First-principles data

(110) tetragonal GeP surface, 5.0 Å thick film; HISS (remark: doubtful); electronic DOS in a window of about ±0.2 eV centered on the Fermi energy 0.331 states/eV per atom
(110) MgTaPt₂ surface (P4/mmm), 12.1 Å thick film; HISS+SOC; electronic DOS in a window of about ±0.2 eV centered on the Fermi energy 0.455 states/eV per atom